formula & space group & theory & result \\
\hline
Fe5Cr(PO4)6 & R3 & r²SCAN+U & distance between the nearest phosphorus and oxygen atoms 1.50 Å; distance between the nearest iron and oxygen atoms 1.90 Å; distance between the nearest chromium and oxygen atoms 1.92 Å \\
SrMgAu & P6̄2m & DFT (r2SCAN) & computed electronic band gap 0.00 eV \\
Hf₈RhCu₃ & P4/mmm & DFT (r2SCAN) & 5d orbital population per Hf atom (occupied states) 3.1; occupied Hf 5d band centre relative to E_F -1.85 eV; 4d orbital population per Rh atom (occupied states) 8.3; occupied Rh 4d band centre relative to E_F -3.24 eV; 3d orbital population per Cu atom (occupied states) 9.6; occupied Cu 3d band centre relative to E_F -3.46 eV \\
Rb₂LiRuBr₆ & C2/m & hybrid DFT (HSE06) & max. abs. magnetic moment per Ru atom (within atomic spheres) 0.82 μB \\
CuN4H12I4 & C2/m & r²SCAN+rVV10 & net magnetization 0.037 T \\
CrRh₄Pt₄ & I4/mmm & DFT (r2SCAN) & worst-axis ρ_0λ 6.65 ×10⁻¹⁶ Ω m²; transport spin polarization P_t 5 % \\
La₂MnSnO₆ & R3̄ & r²SCAN+U & convex hull distance ΔE_hull 20 meV per atom; theoretical density 6.74 g/cc; formation energy with SOC -2.918 eV atom⁻¹ \\
SrCuPu₂N₄ & Cmcm & DFT (r2SCAN) & density of states at the Fermi energy 0.47 per eV per atom \\
Ag₄Au₄In & I4/mmm & DFT (r2SCAN) & distance between the nearest silver and gold atoms 2.89 Å; distance between the nearest gold and indium atoms 2.89 Å \\
VWAsP & Pmn21 & DFT (r2SCAN) & logarithmic derivative of the magnetic moment with respect to volume 7.52; bulk modulus of elasticity 154 GPa \\
K₂Zn₂Te₂S & C2/m & r²SCAN+rVV10 & E_form -0.97 eV atom⁻¹ \\
Nb4Sn2C & Pbam & DFT (r2SCAN) & imaginary part of the dielectric constant due to interband transitions at 0.5 eV 50; imaginary part of the dielectric constant due to interband transitions at 0.75 eV 38; imaginary part of the dielectric constant due to interband transitions at 1 eV 32; imaginary part of the dielectric constant due to interband transitions at 1.25 eV 27; imaginary part of the dielectric constant due to interband transitions at 1.5 eV 22; imaginary part of the dielectric constant due to interband transitions at 2 eV 22 \\